According to PET-OMat-S (machine-learned potential), carbon diselenide (CSe2) (Pa-3) (remark: doubtful: it includes the strain energy of another functional's geometry) has an energy relative to the Cmce structure of 884.4 meV/atom.
At the HSE06 level, Ag4Zn2Si2SeSTe6 (P1) shows a calculated smallest direct gap of 0.839 eV.
At the r2SCAN+D3(BJ) level, HgLi2SiSSe3 (Cm) shows an electron effective mass of 0.21 electron masses.
At the HSE06+D3 level, SiCl3 (R-3) shows a calculated band gap of 6.40 eV.